Computed values

compound, symmetry, system, theory, remark, result
PtSi, Pnma, "free-standing 1.68 nm thick (100) film, 24 atomic layers, both faces Si-terminated and cut 0.96 Å above the next Pt layer, 300 K, current along [001]", r2SCAN, not checked against measurements, ballistic conductance per unit width at E − E_F = -0.2 eV 8.28 G₀/nm; ballistic conductance per unit width at E − E_F = -0.1 eV 8.30 G₀/nm; ballistic conductance per unit width at E − E_F = +0.1 eV 7.66 G₀/nm; ballistic conductance per unit width at E − E_F = +0.2 eV 7.66 G₀/nm
tetragonal zirconium trialuminide, I4/mmm, "freestanding 0.83 nm (101) film, D023 structure, 17 atomic layers, both faces Al-terminated and cut 0.49 Å above the next Al layer, 300 K, current along [1-1-1]", RPBE on rescaled r²SCAN geometries, not checked against measurements, "ballistic conductance per unit width G/W 3.58 G₀/nm; G_ballistic/A 0.332 ×10¹⁵ S/m²; ratio of ballistic conductance per cross-sectional area to that of the bulk 1.09; bulk-normalized conductivity (CRTA, same τ as bulk) 0.467"
TiSi2, Fddd, "free-standing 1.24 nm thick (111) film, with a the shortest axis and c the longest, 20 atomic layers, both faces Si-terminated and cut 0.28 Å above the next Si layer, with 4.4 F atoms/nm² adsorbed in an ordered layer on the top face, 300 K, current along [10-1]", r2SCAN, not checked against measurements, ballistic conductance per unit width at E − E_F = -0.2 eV 6.08 G₀/nm; ballistic conductance per unit width at E − E_F = -0.1 eV 6.01 G₀/nm; ballistic conductance per unit width at E − E_F = +0.1 eV 5.81 G₀/nm; ballistic conductance per unit width at E − E_F = +0.2 eV 5.80 G₀/nm
tetragonal niobium phosphide, I4₁md, "freestanding 1.09 nm (112) film, 10 atomic layers, unlike faces with the top one Nb-terminated, with 3.4 F atoms/nm² adsorbed in an ordered layer on the top face, 300 K, current along [1-10]", PBEsol + non-self-consistent spin-orbit coupling on rescaled r²SCAN geometries, not checked against measurements; functionals differ widely on its moments, ballistic conductance per unit width at E − E_F = -0.2 eV 1.89 G₀/nm; ballistic conductance per unit width at E − E_F = -0.1 eV 2.37 G₀/nm; ballistic conductance per unit width at E − E_F = +0.1 eV 3.69 G₀/nm; ballistic conductance per unit width at E − E_F = +0.2 eV 3.93 G₀/nm